{"formula": "Mg3CaSiN4", "sg": "I4_1/a", "case": "point defect V(Si)", "xc": "r2SCAN with HSE06 band edges", "remark": "further charges may be stable", "number of unpaired electrons in the +4 charge state": 0.00, "number of unpaired electrons in the +3 charge state": 1, "number of unpaired electrons in the +2 charge state": 0.00, "number of unpaired electrons in the +1 charge state": 1, "number of unpaired electrons in the -1 charge state": 1, "number of unpaired electrons in the -3 charge state": 1}
{"formula": "AlAgTeSe(101)", "sg": "I2_12_12_1", "case": "Te termination above Al, from the bulk band edges", "xc": "HSE06", "ionization potential (IP) [eV]": 6.1}
{"formula": "Gd2Ti2O7", "sg": "Cmc21", "case": "(100) surface, ending in Gd2Ti2O7 over Gd2Ti2O7", "xc": "r2SCAN", "computed band gap at the surface [eV]": 3.35}
{"formula": "BN (boron nitride)", "sg": "P6_3/mmc", "case": "iron hopping between interstitial positions, hexagonal, neutral charge state, unpaired electrons: 2", "xc": "r2SCAN", "(0 0 1) in-plane migration barrier [eV]": 0.78}
{"formula": "K2TiO3 (potassium metatitanate)", "sg": "Cmcm", "case": "point defect Ta(Ti), in the growth that favours it most", "xc": "r2SCAN with HSE06 band edges", "remark": "further charges may be stable", "E_form (E_F at midgap) [eV]": -0.96}
{"formula": "chalcopyrite CdSnP2", "sg": "I-42d", "case": "O on P's site, in the growth that favours it most", "xc": "r2SCAN+rVV10 with HSE06 band edges", "formation energy at the VBM for charge state +1 [eV]": 1.20, "formation energy at the VBM for charge state -1 [eV]": 2.86}
{"formula": "ZB indium phosphide", "case": "(S(P)–Se(P)) defect complex", "xc": "HSE06", "total magnetization for charge state q = +2 [μB]": 0}
{"formula": "Sc6BiS3(10-1)", "sg": "P2_1/m", "case": "Bi (out of BiSc) termination above Sc", "xc": "r2SCAN", "vacuum work function [eV]": 3.6}
{"formula": "ordered Hg0.25Cd0.75Te", "sg": "P-4m2", "case": "point defect Te(Hg)", "xc": "r2SCAN+rVV10 with HSE06 band edges", "remark": "further charges may be stable", "ε(+2/+1) − E_v [eV]": 0.14, "E_c − ε(+2/+1) [eV]": 0.97, "ε(+1/0) − E_v [eV]": 0.34, "E_c − ε(+1/0) [eV]": 0.77, "ε(0/-2) − E_v [eV]": 0.85, "E_c − ε(0/-2) [eV]": 0.26}
{"formula": "zinc blende beryllium telluride", "case": "point defect Be(i), in the growth that favours it most", "xc": "r2SCAN with HSE06 band edges", "E_form (E_F at midgap) [eV]": 3.64}
{"formula": "rutile tin dioxide", "sg": "P4_2/mnm", "case": "(Ga(Sn)–Zn(Sn)) defect complex", "xc": "HSE06", "remark": "the host may rearrange around Ga_Sn–Zn_Sn(0); the host may rearrange around Ga_Sn–Zn_Sn(-1)", "ε(0/-1) − E_v [eV]": 1.27, "E_c − ε(0/-1) [eV]": 1.57}
{"formula": "wurtzite gallium nitride", "case": "(C(N)–Li(Ga)) defect complex", "xc": "r2SCAN", "remark": "C_N–Li_Ga can rearrange into a lower defect", "complex binding energy ((C(N)-Li(Ga))^• formed from C(N)^• + Li(Ga)^×, positive = bound) [eV]": 2.17, "complex binding energy ((C(N)-Li(Ga))′′ formed from C(N)′ + Li(Ga)′, positive = bound) [eV]": 0.29}
{"formula": "6H-ZnS", "sg": "P63mc", "case": "Cl on S's site, site 2a at 0 0 0.13, in the growth that favours it most", "xc": "r2SCAN with HSE06 band edges", "remark": "further charges may be stable", "formation energy at the VBM for charge state +1 [eV]": -1.44, "formation energy at the VBM for charge state -1 [eV]": 5.14}
{"formula": "Ge8Se7S", "sg": "P-1", "case": "Se on S's site, in the growth that favours it most", "xc": "r2SCAN+rVV10 with HSE06 band edges", "E_form (E_F at midgap) [eV]": -0.02}
{"formula": "SiC (silicon carbide)", "sg": "P6_3mc", "case": "indium hopping between interstitial positions, 4H, 1+ charge state", "xc": "r2SCAN", "(0 0 1) in-plane migration barrier [eV]": 3.24, "upper limit of the migration energy for three-dimensional diffusion [eV]": 3.86}
{"formula": "BaPt3", "sg": "R-3m", "case": "(0001) surface, ending in half a plane of Ba over Pt", "xc": "r2SCAN", "vacuum work function [eV]": 1.6}
{"formula": "Ru7Ba2O18(011)", "sg": "P-1", "case": "O (out of 3 O) termination above O, Ru, 2 O (out of 3 O) and Ru", "xc": "r2SCAN", "mean tensile surface stress (τ_11 + τ_22)/2 [N/m]": 0.1}
{"formula": "rock salt thulium nitride(100)", "case": "TmN termination above TmN, from the bulk band edges", "xc": "HSE06", "remark": "4f levels left out", "ionization potential (IP) [eV]": 3.9}
{"formula": "Chevrel-phase Mo3Te4(10-11)", "case": "Te termination above Te and Mo", "xc": "r2SCAN", "γ_surf [J/m^2]": 0.3}
{"formula": "m-hafnium oxide", "case": "(Mg(Hf)–N(O)) defect complex", "xc": "HSE06", "remark": "the host may rearrange around Mg_Hf–N_O(+5); Mg_Hf–N_O(+5) may not be converged; the host may rearrange around Mg_Hf(+2); the host may rearrange around N_O(+6); N_O(+6) may not be converged", "complex binding energy (Fermi level at the host's own trapped hole's level, positive = bound) [eV]": 1.35}
{"formula": "αII-vanadyl phosphate", "case": "point defect Nd(V)", "xc": "r2SCAN+rVV10 with HSE06 band edges", "remark": "4f levels left out", "ε(-1/-2) − E_v [eV]": 1.72, "E_c − ε(-1/-2) [eV]": 1.38}
{"formula": "CsOH·3H2O(100)", "sg": "P2_1/c", "case": "2 H termination above 2 O, from the bulk band edges", "xc": "r2SCAN+rVV10", "electron affinity (EA) [eV]": 0.9}
{"formula": "PtAs2", "sg": "Pa-3", "case": "Se on As's site, in the growth that favours it most", "xc": "r2SCAN with HSE06 band edges", "remark": "further charges may be stable", "formation energy at the VBM for charge state +1 [eV]": -0.26, "formation energy at the VBM for charge state 0 [eV]": 0.34}
{"formula": "Pd0.746Cu0.254", "sg": "Fm-3m", "case": "randomly mixed alloy", "xc": "r2SCAN", "average Pd–Pd nearest-neighbor distance [Å]": 2.74, "avg. NN spacing (Pd–Cu) [Å]": 2.69, "average Cu–Cu nearest-neighbor distance [Å]": 2.68}